Calculated properties

KBaSb [F-43m] by r2SCAN+rVV10 -> total magnetic moment per atom 0.00 μB/atom
Gd3Mg2Au5 [R-3m] by DFT (PBE) -> calculated energy gap 0.00 eV